DFT results

[WC] AgMgP [F-43m], P_Mg^0, 24-atom supercell, elemental reference states (remark: doubtful: it includes the strain energy of another functional's geometry): formation energy E_f = 3.10 eV
[r2SCAN meta-GGA] Mg3ScZn8 [P3m1], Vac_Mg^0 (next to 4 Mg and 12 Zn), 36-atom supercell, elemental reference states: formation energy E_f = 1.15 eV
[SevenNet-l3i5 (machine-learned potential)] Cl4ORuTl, Vac_Tl^0 in a sheet, 28-atom supercell, elemental reference states: formation energy E_f = 2.35 eV
[DFT (PBEsol)] MnNi2Zn [P4/mmm], Ni_Mn^0, 32-atom supercell, elemental reference states (remark: doubtful: it relaxed to a cell whose proportions differ from the given one's by over 8%): formation energy E_f = 0.05 eV
[r2SCAN meta-GGA] Ag5Ga6Mg [C2/m], Mg_Ag^0 (next to 6 Ag and 6 Ga), 36-atom supercell, elemental reference states: formation energy E_f = -0.36 eV
[r²SCAN+D3(BJ)] AgBaGa6 [P4/mmm], Vac_Ag^0, 32-atom supercell, elemental reference states (remark: doubtful: it includes the strain energy of another functional's geometry): formation energy E_f = 0.66 eV
[DFT (PBEsol)] AgCo7Ta4 [R-3m], Vac_Ta^0 (next to 3 Ag, 9 Co and 4 Ta), 36-atom supercell, elemental reference states: formation energy E_f = 1.77 eV
[r2SCAN meta-GGA] GePd2 [I4/mmm], Pd_Ge^0, 24-atom simulation cell, Pd-rich chemical potentials: formation energy E_f = 0.61 eV
[PBEsol+D3(BJ)] Ga2Al2N3As [P1], neutral Al-on-As antisite (next to 1 Al and 3 Ga), 32-atom cell, from the pure elements (remark: doubtful: it includes the strain energy of another functional's geometry): formation energy E_f = 2.38 eV
[DFT-LDA] MnHgSe2 [P63/mmc], neutral Hg vacancy, 32-atom cell, from the pure elements (remark: doubtful: it includes the strain energy of another functional's geometry): formation energy E_f = 0.17 eV
[SevenNet-0 (machine-learned potential)] tetragonal diiron boride [I4/mcm], B_Fe^0, 24-atom simulation cell, Fe-rich chemical potentials: formation energy E_f = 3.12 eV
[r2SCAN meta-GGA] InGa2AlAs4 [Pmm2], neutral Al-on-In antisite, 32-atom cell, from the pure elements: formation energy E_f = -0.54 eV
[DFT (PBEsol)] BMgO3Rb [P2_13], Vac_Mg^0, 24-atom supercell, elemental reference states: formation energy E_f = 8.47 eV
[r2SCAN meta-GGA] CrCs2H6Mg [P-3m1], Vac_Cs^0, 30-atom supercell, elemental reference states: formation energy E_f = 1.04 eV
[vdW-DF-cx] SnPt3Se8 [C2/m], neutral F interstitial, 24-atom cell, from the pure elements (remark: doubtful: it includes the strain energy of another functional's geometry): formation energy E_f = -1.10 eV
[r²SCAN+D3(BJ)] Sb6S2Te7 [P-1], neutral Sb vacancy (next to 2 S and 4 Te), 30-atom cell, from the pure elements (remark: doubtful: it includes the strain energy of another functional's geometry): formation energy E_f = 1.19 eV
[DFT (PBEsol)] Co3MoW2 [Pmm2], Mo_W^0 (next to 9 Co, 1 Mo and 2 W), 36-atom supercell, elemental reference states: formation energy E_f = 0.01 eV
[r²SCAN+D3(BJ)-ATM+SOC] IrRu4 [R-3m], N_i^0, 35-atom simulation cell, Ru-rich chemical potentials: formation energy E_f = 0.47 eV
[PET-OMat-S (machine-learned potential)] Mo5Cr3N8 [Pmm2], neutral Cr vacancy (site 2 of 2), 32-atom cell, from the pure elements: formation energy E_f = 0.95 eV
[WC] Al2As5In4P [P3m1], Al_As^0 (site 5 of 5), 36-atom supercell, elemental reference states (remark: doubtful: it includes the strain energy of another functional's geometry): formation energy E_f = 2.54 eV
[r²SCAN+rVV10] Cu4Ni3 [I4/mmm], Ni_Cu^0 (site 1 of 2), 35-atom simulation cell, Ni-rich chemical potentials (remark: doubtful: it includes the strain energy of another functional's geometry): formation energy E_f = 0.17 eV
[r2SCAN meta-GGA] CuGe2Ta [P4/nmm], Ge_Cu^0, 32-atom supercell, elemental reference states: formation energy E_f = 2.64 eV
[DFT (PBEsol)] CdHgTe7Zn5 [R3m], Vac_Zn^0 (site 1 of 5), 42-atom supercell, elemental reference states: formation energy E_f = 2.18 eV
[PET-OMat-S (machine-learned potential)] Co7Fe [Fm-3m], Fe_Co^0 (next to 12 Co), 32-atom simulation cell, Fe-rich chemical potentials: formation energy E_f = -0.02 eV